Calculated properties

| crystal | case | functional | remark | core-level O 1s binding energy (from the vacuum level of the adsorbate-free surface, calibrated to one measured line) [eV] | core-level O 1s binding-energy shift (relative to the substrate's own line) [eV] |
|---|---|---|---|---|---|
| a-InGaZnO₄ with OH coverage of 6.9 nm⁻² | O atom (in HMgO; bonded to H and Mg, and to Zn of the surface) of the adsorbed product of the step O-Mg(C5H5)* + H2O → O-Mg(OH)* + CpH (earlier: MgCp2 binds at O-H and loses Cp as CpH), surface coverage 0.86 nm⁻² | HSE06 ΔSCF on r2SCAN+rVV10 geometries | its lab check passed, but had no case like this; one small patch, and a learned potential made the glass; the surface is metastable, as it has a lower form; the product may have lower forms | 536.09 | 1.55 |